## wurtzite Zn0.67Mg0.33O:Zr with 2.08% cation-site substitution and 2.08% of cation sites vacant for charge compensation, stress-free, one Zn30Mg16ZrO48 SQS, homogeneous ferroelectric reversal along the path through the layered-hexagonal nonpolar reference
r2SCAN+rVV10 results
anion switching displacement relative to the cations (mean): 1.046 angstrom
effective anion charge averaged over the switching path: -2.00 e